Computed values

* perovskite (CaTiO3)_8 cell with Mg occupying 1 and Nb occupying 2 of the Ti positions, lowest arrangement found, stress-free, space group P1, pseudocubic axes a ≤ b ≤ c, single domain at 0 K and fixed strain: PBEsol (remark: the same calculation in r2SCAN+rVV10 missed its lab check; the cell is polar, so this may be a frozen ferroelectric's response; r2SCAN+rVV10 overestimates undoped CaTiO3's permittivity) relative permittivity εr in the b direction from the D–E chord between ±1 MV/cm 150, induced polarisation along the b axis at 1 MV/cm, in the stiffer sense 11.32 μC cm⁻², dielectric energy density at 1 MV/cm applied in the less easily polarised sense of the b axis 4.46 J/cm³, induced polarisation along the b axis at 1 MV/cm (softer polarity) 15.04 μC cm⁻², b-axis energy storage density (ESD) at 1 MV/cm in the softer sense 4.35 J/cm³
* (Nd, F) co-doped anatase TiO2 (1 Nd_Ti + 1 F_O in 16 f.u.), lowest arrangement found, stress-free, space group P1, the ideal anatase cell's axes a ≤ b, single domain at 0 K and fixed strain: r2SCAN+rVV10 with PBEsol's Born charges and ε∞ (remark: this method missed its lab check; the cell is polar, so this may be a frozen ferroelectric's response) relative permittivity εr in the b direction from the D–E chord between ±1 MV/cm 61.2, induced polarisation along the b axis at 1 MV/cm, in the stiffer sense 5.26 μC cm⁻², dielectric energy density at 1 MV/cm applied in the less easily polarised sense of the b axis 2.61 J/cm³, induced polarisation along the b axis at 1 MV/cm (softer polarity) 5.40 μC cm⁻², b-axis energy storage density (ESD) at 1 MV/cm in the softer sense 2.71 J/cm³
* coherent, periodic (111) multilayer of perovskite-phase BaTiO3 and CaTiO3, 1 and 1 cation planes in turn, stress-free, space group R3, pseudocubic axes a ≤ b ≤ c, single domain at 0 K and fixed strain: LDA (remark: the same calculation in r2SCAN+rVV10 missed its lab check; the cell is polar, so this may be a frozen ferroelectric's response) k value normal to the layers between fields of ±1 MV/cm 64.0, polarization change ΔP from a field of 1 MV/cm perpendicular to the layers, in the stiffer sense 5.32 μC cm⁻², energy density stored under 1 MV/cm along the superlattice normal, stiffer sense 2.64 J/cm³, P_ind at 1 MV/cm along the stacking direction, softer sense 5.83 μC cm⁻², Wst at 1 MV/cm out of plane, in the softer sense 2.99 J/cm³
* rock-salt MgO:(Li,F) with 2 Li_Mg and 2 F_O in 16 formula units, lowest arrangement found, stress-free, space group Fmmm, pseudocubic axes a ≤ b ≤ c, single domain at 0 K and fixed strain: LDA (remark: not checked against measurements; r2SCAN+rVV10 misses the rise in permittivity seen in real (Be,Mg)O films) ΔD/(ε0 ΔE) along a between E = ±1 MV/cm 9.55, Pa(1 MV/cm) − Pa(0) 0.76 μC cm⁻², energy storage density at 1 MV/cm along the a axis 0.38 J/cm³